bare W(110), reaction [C2H5O]* + HfCl4 → Cl* + [C2H5O]HfCl3 at a full inhibitor layer of ethanol (bound by EtOH → C2H5O* + ½ H2; 6.7 per nm²), less one molecule per cell,, 1.48 nm² cell, gas at 10 Pa by transition-state theory on optB88-vdW//r2SCAN+rVV10 (remark: not checked against measurements; from a constrained structure, not a true saddle; the reference layer relaxed to a lower form; the top may be a constrained point on the way into the layer; with estimated vibrations) => log10 of the rate constant of the reaction from the adsorbed state in s⁻¹ (250 °C) 1.0